With r2SCAN+rVV10, we obtain for a substrate-free Hf0.5Zr0.5O2 film with a thickness of 5 cation layers, cut parallel to the (111) plane of the polar Pca21 crystal (polarization along c, alternating Hf and Zr planes, 1 Cl⁻ adsorbed on the positive surface and as many H⁺ on the negative surface per 45 Å² cell) (remark: not checked against measurements) a tensile surface stress along the 7.14 Å in-plane lattice vector (compression negative) of 4.79 N/m, a tension-positive surface stress at right angles to the cell's 7.14 Å side of 2.70 N/m and a magnitude of the shear component of the surface stress along the 7.14 Å axis of 0.03 N/m.